Simulation summary

Al14Sb17 (R3m) by r2SCAN+rVV10 => bulk modulus 50 GPa
LaRu3Rh3As4 (P-6m2) by DFT-LDA => bulk modulus 219 GPa
Ba3Y2H12 (P4/mbm) by r²SCAN => bulk modulus 33 GPa
Ni9CdInSnN3 (P3m1) by r²SCAN => bulk modulus 203 GPa